In1 N4 Sc2 Y1 [P4mm]
functional: PBE0
calculated minimum direct band gap: 2.184 eV

Nb3 O10 V1 [Pm]
functional: r2SCAN+D3(BJ)
electron effective mass: 1.23 m_e

Al1 Ca2 Mg3 [R-3m]
functional: DFT (LDA)
D(E) averaged from about 0.2 eV below to about 0.2 eV above EF: 0.662 states/eV per atom

silver indium selenide [R-3m], -0.75% strain applied along the [1-100] axis
functional: DFT-HSE06
E_strain: 0.240 meV per atom
uniaxial stress (tension positive): -0.577 GPa